With r2SCAN, we obtain for tetragonal (P42/nmc) ZrO2 with Ge on 6.25% of the cation sites (clamped to the polar phase's (001) plane at -1% biaxial strain, in its own lowest orientation, one quasi-random Zr30Ge2O64 cell) (remark: the same calculation in r2SCAN+rVV10 missed its lab check) an energy relative to the polar orthorhombic Pca2_1 film of -12.4 meV per formula unit.

Calculations on an O atom (in Cl2MoO; bonded to Mo, and to 2 Co of the surface) of reacted MoOCl4 (split into Cl2MoO (on Co) and 2 × Cl (on Co)) on pristine Co(0001) (coverage 1.19 per nm²) with r2SCAN ΔSCF on r2SCAN+rVV10 geometries (remark: not checked against measurements; other products may be lower) yield an O 1s binding energy shift relative to O bonded to Mo in gas-phase MoOCl4 (work function of the adsorbate-free surface added) of -3.51 eV, an initial-state part of BE(O 1s) + Φ(adsorbate-free surface) − BE(1s of Mo-bonded O in MoOCl4 gas) of -0.83 eV and a final-state component ΔE_final of the O 1s shift from O bonded to Mo in MoOCl4 gas, after addition of the work function of the surface without adsorbate of -2.68 eV.

With a mean-field microkinetic model on RPBE//rev-vdW-DF2 (worse than guessing on published processes), we obtain for thermal atomic layer deposition of RuSi from sequential pulses of RuH2(PF3)4 and then SiH3CH3 on the Ru/Si-terminated (110) surface of CsCl-type RuSi (doses: 10 Pa for 2 s then 100 Pa for 10 s, with 5 s purges) (remark: this model missed its lab check; growth from the precursor alone may be false; saturation is unsure, as dense layers rebuild the surface; no growth of RuSi, with solid C favoured; that may be false, as this functional puts deposition too far uphill) a net GPC (Ru, 100 °C) of 0.00 atoms/nm², a net GPC (Si, 100 °C) of 0.00 atoms/nm², a net GPC (Ru, 300 °C) of 0.00 atoms/nm², a net GPC (Si, 300 °C) of 0.00 atoms/nm², a net GPC (Ru, 400 °C) of 0.00 atoms/nm² and a net GPC (Si, 400 °C) of 0.00 atoms/nm².

With r2SCAN+rVV10, we obtain for Al,Ce-codoped polar orthorhombic (Pca2_1) ZrO2 with Al on 6.25% and Ce on 3.12% of the cation sites and compensating vacancies on 1.56% of the O sites (stress-free, one quasi-random Zr29Al2CeO63 cell, uniform polarization reversal with the polar and spacer layers swapping roles) (remark: this method missed its lab check; real films switch at far lower fields) an intrinsic Ec from the steepest slope of the path (forward) of 6.3 MV/cm and an intrinsic Ec from the steepest slope of the path (backward) of 5.6 MV/cm.

With rev-vdW-DF2//r2SCAN+rVV10, we obtain for MoCl5 adsorbed on a full inhibitor layer of acetic acid (bound by AcOH + OH* → C2H3O2* + H2O; 3.8 per nm²) on disordered RuO2 layer on Ru(0001), with 3.8 OH per nm² (a model of ruthenium's native oxide) (1.57 nm² cell) (remark: not checked against measurements; its electronic state is in doubt; one patch of a glass that a learned potential made) an energy of molecular adsorption, with negative values meaning bound of -1.10 eV.

Calculations on an O atom (of a hydroxyl; neighbours Zn at 2.01 Å (which has 4 O), Ga at 2.09 Å (5 O), In at 2.25 Å (6 O); H at 0.990 Å; 0.99 Å from the defect) at interstitial H (charge -1; as a hydroxyl; nearest metals Zn at 2.4 Å, Ga at 2.4 Å, Ga at 2.5 Å, Ga at 2.6 Å and In at 2.7 Å) in amorphous InGaZnO4 of low density (5.53 g/cm³) with HSE06 on r2SCAN geometries (remark: such values missed their lab check; a learned potential made the glass; metals trap two of the electrons, and in HSE06 such forms are almost never as stable as charge +1; includes a lasting rearrangement of the glass) yield a ¹⁷O quadrupolar coupling constant C_Q of -3.94 MHz and an EFG asymmetry parameter η of 0.35.

Calculations on a surface Ga atom (bonded to 5 O; 1.7 Å below the adsorbate-free surface's top heavy atom) beside the adsorbed product of the step HfCl4 → HfCl3* + Cl* on pristine (010) facet of β-phase Ga2O3 (coverage 0.73 per nm²) with PBEsol ΔSCF on r2SCAN+rVV10 geometries (remark: its lab check passed, but had no case like this; the surface is metastable, as it has a lower form; its calibration, in a metal, may not carry over; the product may have lower forms) yield a binding energy Eb of the gallium 2p3/2 level with respect to the vacuum level of the surface without adsorbates (calibrated to one measured line) of 1123.64 eV.

Calculations on the gas-phase reaction SnH3(SMe) → SnH3 + SMe with a collision-limit estimate on ωB97M(2)//PBE0-D3(BJ) (remark: not checked against measurements) yield a log10 of an upper bound on the high-pressure rate constant in s⁻¹ at 200 °C of -13.9, a log10 of an upper bound on the high-pressure rate constant in s⁻¹ at 300 °C of -8.4 and a log10 of an upper bound on the high-pressure rate constant in s⁻¹ at 400 °C of -4.6.